Simulation summary

- gas-phase ligand-exchange reaction WH$_{2}$(O)Cl$_{2}$ + BH$_{3}$ → WH$_{3}$(O)Cl + BH$_{2}$Cl: PW6B95-D3(BJ)//ωB97X-D3(BJ) (remark: not checked against measurements) ΔH of reaction at 298 K 3.7 kJ/mol
- EtSH adsorbed on bare amorphous HfO2, adsorbed without dissociation, 0.84/nm²: r²SCAN+rVV10 (remark: one small patch, and a learned potential made the glass; at best metastable, as a reacted form is lower in r2SCAN+rVV10) Q$_{Bader}$(adsorbate), net 0.07 e, adsorbate-induced shift of the vacuum level -0.51 eV
- zinc-blende ZnS (space group F-43m), interstitial Mn: HSE06 (remark: a lower state may be missing; a further charge may be stable; this method missed its lab check) maximum stable charge state, q$_{max}$ 2 e, lowest stable net charge 0.00 e
- amorphous GeS2, reaction S-S + HCl → S-Cl + H-S of one molecule with one S-S bond, at one 2.06 Å bond picked for a low transition state, with the attacked S bonded to 1 S and 1 Ge, and the leaving S to 2 S at an angle of 107° to the bond: PBE0-D3(BJ) on r²SCAN+rVV10 geometries (remark: not checked against measurements; a learned potential made the glass) pre-reactive complex energy relative to the separated reactants (free molecule and empty glass) -0.18 eV
- (2×1)-reconstructed Si$_{0.5}$Ge$_{0.5}$(100) surface with each dimer atom terminated by one chlorine atom, etch step (*Si)GeCl3 → *SiCl + GeCl2(g) (GeCl2 leaving; once the site has reacted with 2 HCl), on the Ge atom starting with three Ge–Cl bonds (2.15, 2.15, 2.15 Å) and one Ge–Si bond (2.43 Å), rupture of the 2.15 and 2.43 Å bonds, 1.22 nm² per cell: r²SCAN+rVV10 (remark: this method missed its lab check on desorption; includes the strain of a crowded layer; may include the relief of strain in an etched pit; one random arrangement of the alloy) reaction energy (products separated) 0.27 eV, desorption energy of the gas-phase product 0.39 eV
- amorphous mixed oxide of indium, gallium and zinc in the atomic proportions 1:4:1, Ga atom (bonded to 4 O at 1.83 to 1.91 Å) (the 3rd highest in coupling of 3 such), sample 8, generated by quenching, no defect introduced: LAK on r²SCAN geometries (remark: such values missed their lab check; a learned potential made the glass) quadrupole interaction constant C_Q of the ⁷¹Ga nucleus -20.0 MHz
- La$_{2}$Si$_{2}$O$_{7}$ glass, reaction Si-O + HF → Si-F + H-O of one molecule with one Si-O bond, at a representative 1.6 Å Si–O bond, with the attacked Si coordinated by 4 O, and the leaving O by 1 Si and 2 La at 124° and 134° to that bond: r²SCAN+rVV10 (remark: a learned potential made the glass; other bonds change too; the molecule splits at another bond first) zero-point energy correction to the reaction energy (relative to the free gas and the empty glass) 0.11 eV
- PH$_{3}$ on Al/Cu-terminated η2-CuAl(001) (axis setting b < c < a): optB88-vdW//rev-vdW-DF2 (remark: the same calculation in rev-vdW-DF2 missed its lab check) adsorbate binding energy (negative = attractive) -0.71 eV
- cubic Y$_{2}$O$_{3}$, (O$_\text{i}$–Zr$_\text{Y}$) defect complex, charge +1, on the Y site with 6 O at 2.25 to 2.33 Å, atom: O with 1 O at 1.48 Å, 1 Zr at 2.14 Å and 2 Y at 2.28 to 2.45 Å, part of the defect: r²SCAN ΔSCF (remark: such values missed their lab check) O 1s core-electron binding energy shift (ΔCEBE) relative to the pristine lattice 3.24 eV, initial-state O 1s binding-energy shift with respect to the pristine crystal 3.06 eV, final-state term of the O 1s CLS (referenced to the defect-free bulk) 0.18 eV
- one Br atom on free-standing pristine monolayer 1H-MoS2: transition-state theory on HSE06-D3(BJ) on r²SCAN+rVV10 geometries (remark: not checked against measurements; bonds of the sheet break open; new bonds form within the sheet; the top may be in a higher spin state; the atom probably desorbs more easily than it passes; rough, by a factor of ten or more; no tunnelling) log10 of the jump frequency in s⁻¹ from the landing site over the through-membrane barrier at 25 °C -127.7, log10 of the jump frequency in s⁻¹ from the landing site over the through-membrane barrier at 400 °C -50.3
- GaAs (space group F$\bar{4}$3m), Li interstitial at the Ga-core Lomer dislocation, Burgers vector 1/2⟨110⟩, line along ⟨110⟩, glide plane (001), core structure: 5/7 ring, one defect per 16.0 Å of line: r2SCAN (remark: the crystal between the cell's cores is strongly sheared) nearest-neighbour distance of Li in the bulk, charge state +1 2.50 Å, Löwdin charge of Li in the bulk, charge state +1 0.76 e
- transition state of the gas-phase protolysis Ni(acac)2 + HCOOH → Ni(HCOO)(acac) + Hacac, triplet path; Hacac: acetylacetone (enol), acac: acetylacetonate: ωB97X-V r(Ni–O) for the bond being broken 2.05 Å, MBO of the breaking Ni–O bond 0.54, r(H–O) for the bond being broken 1.49 Å, MBO of the breaking H–O bond 0.21, bond-forming Ni···O distance 2.07 Å, Mayer bond order of the developing nickel–oxygen bond 0.59